Computed values

1. MnFe3PtNi3 in Cm: MACE-MPA-0 (machine-learned potential) (remark: not the ground state) lowest optical phonon at the zone centre (negative if imaginary) 92.85 cm⁻¹
2. rhombohedral B2O6PtSr in R-3: DFT (PBEsol) lowest optical phonon at the zone centre (negative if imaginary) 119.8 cm⁻¹, mean electronic relative permittivity 4.520, long-wavelength refractive index (mean over directions) 2.126, birefringence (extraordinary less ordinary index) -0.428
3. rhombohedral CH6F6N3As in R-3m, under 6 GPa: PET-OMat-S+D3(BJ) (machine-learned potential) lowest optical phonon at the zone centre (negative if imaginary) 89.84 cm⁻¹
4. Nb3Ru5Ir4 in Pmmm: MACE-MPA-0 (machine-learned potential) lowest optical phonon at the zone centre (negative if imaginary) 87.80 cm⁻¹
5. tetragonal Ag6CaGa2 in P4/mmm: DFT (PBEsol) lowest optical phonon at the zone centre (negative if imaginary) 67.41 cm⁻¹
6. trigonal F6Mn2Sr in P-31m: PET-OMat-S (machine-learned potential) lowest optical phonon at the zone centre (negative if imaginary) 96.93 cm⁻¹
7. monoclinic HfK2PbSe4 in P2/m: PET-OMat-S (machine-learned potential) lowest optical phonon at the zone centre (negative if imaginary) 23.36 cm⁻¹
8. hexagonal CuGa2Ti6 in P-62m: MACE-MPA-0 (machine-learned potential) lowest optical phonon at the zone centre (negative if imaginary) 99.55 cm⁻¹
9. orthorhombic Ni5RuSi6 in Pmm2: PET-OMat-S (machine-learned potential) (remark: doubtful: it relaxed to a cell whose proportions differ from the given one's by over 8%) lowest optical phonon at the zone centre (negative if imaginary) 86.17 cm⁻¹
10. trigonal CdHg5S3Se3 in P3m1: PET-OMat-S (machine-learned potential) lowest optical phonon at the zone centre (negative if imaginary) 17.49 cm⁻¹
11. SrCaNI in P-3m1: PET-OMat-S (machine-learned potential) lowest optical phonon at the zone centre (negative if imaginary) 44.67 cm⁻¹
12. cubic Hf3Rh in Pm-3n: DFT (PBEsol) lowest optical phonon at the zone centre (negative if imaginary) 48.53 cm⁻¹
13. trigonal BiGaHRb in P3m1: SG4 lowest optical phonon at the zone centre (negative if imaginary) 67.70 cm⁻¹
14. orthorhombic Pb4Pd in Ccce: MACE-MPA-0 (machine-learned potential) lowest optical phonon at the zone centre (negative if imaginary) 26.75 cm⁻¹
15. tetragonal O3SnTi in I4/m: SevenNet-0 (machine-learned potential) lowest optical phonon at the zone centre (negative if imaginary) 14.33 cm⁻¹
16. rhombohedral BeCd3S2Te2 in R3m: MACE-MPA-0 (machine-learned potential) lowest optical phonon at the zone centre (negative if imaginary) 25.47 cm⁻¹
17. orthorhombic ordered Sc0.6In0.4N in Immm, +1.5% (100) biaxial strain: DFT (r2SCAN) lowest optical phonon at the zone centre (negative if imaginary) 107.6 cm⁻¹, mean electronic relative permittivity 8.765, long-wavelength refractive index (mean over directions) 2.961
18. tetragonal Rh4Ti3V in I4/mmm: PET-OMat-S (machine-learned potential) lowest optical phonon at the zone centre (negative if imaginary) -83.81 cm⁻¹
19. tetragonal Al2Ge2KNa in P4mm, under 4 GPa: DFT (r2SCAN) lowest optical phonon at the zone centre (negative if imaginary) 81.83 cm⁻¹
20. tetragonal CoPt3V4 in P4/mmm: SevenNet-0 (machine-learned potential) lowest optical phonon at the zone centre (negative if imaginary) 11.09 cm⁻¹
21. trigonal C5Si3VW in P3m1: PET-OMat-S (machine-learned potential) lowest optical phonon at the zone centre (negative if imaginary) 71.82 cm⁻¹
22. orthorhombic Al2Cu3Zn in Imma: MACE-MPA-0 (machine-learned potential) lowest optical phonon at the zone centre (negative if imaginary) -29.06 cm⁻¹
23. tetragonal Al5Co4W in P4/mmm: PET-OMat-S (machine-learned potential) lowest optical phonon at the zone centre (negative if imaginary) 81.42 cm⁻¹
24. triclinic CdCu2S3SeTi in P1: SevenNet-l3i5 (machine-learned potential) lowest optical phonon at the zone centre (negative if imaginary) 48.36 cm⁻¹
25. tetragonal Al3Cu2Ni in P4/mmm: optPBE-vdW lowest optical phonon at the zone centre (negative if imaginary) 110.2 cm⁻¹, reflectance at 589 nm 66.67 %, refractive index at 589 nm 2.692, extinction coefficient at 589 nm 4.322, refractive index at 193 nm 1.045, extinction coefficient at 193 nm 2.171
26. cubic BiLiMgPt in F-43m: hybrid DFT (HSE06) lowest optical phonon at the zone centre (negative if imaginary) 75.15 cm⁻¹
27. tetragonal Co2Fe9Pt in P4/mmm: DFT (r2SCAN) lowest optical phonon at the zone centre (negative if imaginary) 118.4 cm⁻¹
28. orthorhombic AlCoErGa in Cmc2_1: PET-OMat-S (machine-learned potential) lowest optical phonon at the zone centre (negative if imaginary) 85.32 cm⁻¹
29. hexagonal Au5Mo in P-62m: DFT (PBEsol) lowest optical phonon at the zone centre (negative if imaginary) 51.15 cm⁻¹
30. CGeZr2 MAX phase in P6_3/mmc: DFT (PBEsol) lowest optical phonon at the zone centre (negative if imaginary) 78.25 cm⁻¹
31. tetragonal CoMn2Pd9 in P4/mmm: PET-OMat-S (machine-learned potential) lowest optical phonon at the zone centre (negative if imaginary) 71.91 cm⁻¹
32. rhombohedral GaP in R-3m, [11-20], [1-100] shear strain component = +4.5%: DFT (PBEsol) lowest optical phonon at the zone centre (negative if imaginary) 68.18 cm⁻¹